Calculated properties

RPBE//rev-vdW-DF2 gives the bond scission of adsorbed CHCHCHCHC that gives CCHCHCHC* and H* on ruthenium (10-11) (remark: not checked against measurements) a ΔE_r (each adsorbed species calculated separately) of -0.33 eV.